Computed values

tetragonal Pb₄SnSe₅ (I4/mmm, #139) by PBEsol -> calculated occupied-unoccupied gap 0.125 eV
hexagonal Ti₁₂In₂GaSn (P6̄m2, #187) by PBEsol -> enthalpy of formation -0.3 eV per atom